LaGaO3, (100) film, about 8 Å thick, with S for the outermost O | PBEsol+D3(BJ) | electron affinity: 4.8 eV
chernovite (yttrium orthoarsenate), (1 1 0) surface, 5.0 Å film | r2SCAN meta-GGA | electron affinity: 3.6 eV
B3 aluminium arsenide, (1 1 0) surface, 10.1 Å film | PBE+D4 | electron affinity: 4.6 eV; vs lab value: AlAs (zincblende, F-43m): electron affinity 3.5 eV (298 K)
rock-salt scandium(III) nitride (Fm-3m), (0 0 1) surface, 6.8 Å film | HSE06+D3(BJ) | electron affinity: 2.8 eV
tetradymite-type Sb2SeTe2, sheet, 1 layer | PBE+D3(BJ) | electron affinity: 4.2 eV
monoclinic Cl3Li2N3NaSc3 (Cm), (0 1 0) surface, 15.0 Å film | GGA-PBE | electron affinity: 1.8 eV
2H-stannic sulfide (P-3m1), sheet, 2 layers | DFT-LDA | electron affinity: 5.4 eV; vs lab value: SnS2 (P-3m1): electron affinity 4.16 eV (single crystal, 300 K, slight surface contamination, possible band bending, XPS and IPES)
rhombohedral BiSbTe3 (R3m), sheet, 1 layer | optB86b-vdW | electron affinity: 4.5 eV
ordered Ga0.4Al0.6As, (100) film, about 8 Å thick ({110} on the underlying cubic axes), with Sb for the outermost As | vdW-DF | electron affinity: 3.8 eV
orthorhombic Cl2LiNaO8 (Amm2), (0 1 0) surface, 10.2 Å film | GGA-PBE | electron affinity: 2.3 eV
α-tin(II) oxide, sheet, 3 layers | r2SCAN meta-GGA | electron affinity: 3.8 eV; vs lab value: SnO (P4/nmm): electron affinity 3.8 eV (printed film about 4 nm thick, UPS)
orthorhombic caesium triiodide (Pnma), (0 0 1) surface, 15.7 Å film | HSE06 hybrid DFT | electron affinity: 4.0 eV